{"formula": "monoclinic NiRhP6", "sg": "C2/m", "case": "(1 0 -1) slab", "xc": "r²SCAN", "surface energy γ [J m⁻²]": 1.07}
{"formula": "cubic Eu2RuH6", "sg": "Fm-3m", "case": "(3 3 1) slab", "xc": "r2SCAN+rVV10", "surface energy γ [J m⁻²]": 0.90}
{"formula": "Ag5Al2O4", "sg": "P-3m1", "case": "(0001) surface", "xc": "r²SCAN", "surface energy γ [J m⁻²]": 0.98}
{"formula": "ω-Hf", "case": "(11-21) slab", "xc": "r²SCAN", "surface energy γ [J m⁻²]": 2.12}
{"formula": "triclinic Zr6VBr11", "sg": "P-1", "case": "(1 1 0) slab", "xc": "r2SCAN+rVV10", "surface energy γ [J m⁻²]": 0.19}
{"formula": "Nb3Co2NiSi3", "sg": "Pnma", "case": "(121) surface", "xc": "r²SCAN", "surface energy γ [J m⁻²]": 2.66}
{"formula": "orthorhombic La2TiO5", "sg": "Pnma", "case": "(2 1 0) slab", "xc": "r2SCAN+U", "surface energy γ [J m⁻²]": 0.68}
{"formula": "trigonal Al2Cr4O9", "sg": "P321", "case": "(0001) slab", "xc": "r²SCAN", "surface energy γ [J m⁻²]": 1.60}
{"formula": "tetragonal Er5Pd2Cu2", "sg": "I4/mmm", "case": "(1 0 9) slab", "xc": "r²SCAN", "surface energy γ [J m⁻²]": 1.12}
{"formula": "hexagonal Ti3N", "sg": "P63/mmc", "case": "(10-11) slab", "xc": "r²SCAN", "surface energy γ [J m⁻²]": 2.22}
{"formula": "hexagonal Y6MoSb2", "sg": "P-62m", "case": "(11-21) slab", "xc": "r²SCAN", "surface energy γ [J m⁻²]": 1.10}
{"formula": "monoclinic Mg15NiSi16As32", "sg": "P2", "case": "(0 0 1) slab", "xc": "r²SCAN", "surface energy γ [J m⁻²]": 0.99}
{"formula": "tetragonal Mn2FeN3", "sg": "I4/mmm", "case": "(1 1 0) slab", "xc": "r²SCAN", "surface energy γ [J m⁻²]": 0.84}
{"formula": "orthorhombic Sr3CuZn2Si3", "sg": "Cmcm", "case": "(3 1 2) slab", "xc": "r²SCAN", "surface energy γ [J m⁻²]": 0.90}
{"formula": "CsNb3Sn5", "sg": "P6/mmm", "case": "(0001) surface", "xc": "r2SCAN+rVV10", "surface energy γ [J m⁻²]": 0.54}
{"formula": "rhombohedral CaThGe3O9", "sg": "R-3", "case": "(0001) slab", "xc": "r²SCAN", "surface energy γ [J m⁻²]": 0.84}
{"formula": "orthorhombic LuHfTaN4", "sg": "Cmc21", "case": "(1 3 0) slab", "xc": "r²SCAN", "surface energy γ [J m⁻²]": 1.57}
{"formula": "monoclinic Bi2In4S9", "sg": "P21/m", "case": "(2 0 1) slab", "xc": "r2SCAN+rVV10", "remark": "perhaps lowered by a distortion", "surface energy γ [J m⁻²]": 0.53}
{"formula": "tetragonal ThHfO4", "sg": "I41/a", "case": "(0 0 1) slab", "xc": "r²SCAN", "surface energy γ [J m⁻²]": 1.32}
{"formula": "Al3VO6", "sg": "Pc", "case": "(11-1) surface", "xc": "r2SCAN+U", "surface energy γ [J m⁻²]": 1.69}
{"formula": "rhombohedral Ag6Ga7O14", "sg": "R-3", "case": "(11-23) slab", "xc": "r²SCAN", "surface energy γ [J m⁻²]": 1.06}
{"formula": "rhombohedral SrLaAlGeO6", "sg": "R3", "case": "(01-15) slab", "xc": "r²SCAN", "surface energy γ [J m⁻²]": 1.31}
{"formula": "CsGa(NH2)F3", "sg": "P212121", "case": "(211) surface", "xc": "r²SCAN", "surface energy γ [J m⁻²]": 0.16}
{"formula": "monoclinic Na2LiNbO4", "sg": "P2/c", "case": "(0 1 0) slab", "xc": "r²SCAN", "surface energy γ [J m⁻²]": 0.61}
{"formula": "tetragonal Ta2ReAu2", "sg": "I4/mmm", "case": "(0 0 1) slab", "xc": "r2SCAN+rVV10", "surface energy γ [J m⁻²]": 2.23}
{"formula": "V6Ni20ZnGa", "sg": "P21/m", "case": "(001) surface", "xc": "r²SCAN", "surface energy γ [J m⁻²]": 2.01}
{"formula": "Ca2As7I", "sg": "P213", "case": "(110) surface", "xc": "r²SCAN", "surface energy γ [J m⁻²]": 0.23}
{"formula": "Dy2Mg2NiCuBi4", "sg": "Pmm2", "case": "(001) surface, no spin", "xc": "r2SCAN+rVV10", "surface energy γ [J m⁻²]": 0.56}
{"formula": "cubic Fe3Ni4Al8", "sg": "Pm-3m", "case": "(1 1 0) slab", "xc": "r²SCAN", "surface energy γ [J m⁻²]": 1.93}
{"formula": "trigonal Mn13Ge2I24", "sg": "P-31c", "case": "(10-10) slab", "xc": "r2SCAN+U+rVV10", "surface energy γ [J m⁻²]": 0.23}
{"formula": "trigonal Ti2Os3Ge", "sg": "P-3m1", "case": "(0001) slab", "xc": "r²SCAN", "surface energy γ [J m⁻²]": 2.80}
{"formula": "monoclinic ScIn2F7", "sg": "Cm", "case": "(0 0 1) slab", "xc": "r²SCAN", "surface energy γ [J m⁻²]": 0.35}